{"compound": "a 5-atom Co cluster on α-cristobalite SiO2(101) with 4.9 F per nm²", "method": "r2SCAN+rVV10", "remark": "this method missed its lab check; reactions weren't searched for, so a lower one may exist", "energy of a form that breaks surface bonds, relative to the lowest intact form [eV]": -0.28}